Computed values

Compound	Space group	Theory	Result
HfZrSe4	I-4m2, tetragonal	PBE	calculated energy gap 0.00 eV
GaAl6NAs6	Imm2, orthorhombic	GFN1-xTB (tight binding)	lowest zone-center optical phonon frequency (negative if imaginary) 36.81 1/cm